Computed values

D022 TaAl3 (space group #139), point defect In_Al (site 2 of 2), site fraction 1/27 by HSE -> substitution energy E_sub 1.09 eV
W3P2N (space group #190) by RPA@r2SCAN (remark: doubtful: the cell and its end members may not have kept one structure) -> ΔE_mix vs. P-6m2 WN and P-6m2 WP 261.0 meV atom⁻¹
PbS (space group #11), (010)-oriented surface, 6.0 Å thick film by WC -> calculated VBM–CBM gap 1.15 eV; vs experiment: bulk PbS (galena, Fm-3m): band gap 0.4 eV
CrCo4Rh4 (space group #8) by MACE-MPA-0 (machine-learned potential) -> heat of formation 0.05 eV/atom
Au2AgCuIn2 (space group #115), point defect H_i^{0}, 24-atom simulation cell, with respect to the elemental phases by HSE (remark: doubtful: it includes the strain energy of another functional's geometry) -> defect formation energy 0.88 eV
PbSn5Se6 (space group #12), (010)-oriented surface, 6.3 Å thick film by HSEsol+SOC -> calculated VBM–CBM gap 0.00 eV
PtSnNb2S8 (space group #6) by r2SCAN+rVV10 -> heat of formation -0.88 eV/atom
GaGeTe3 (space group P-31m) by r2SCAN+D3(BJ) -> heat of formation -0.16 eV/atom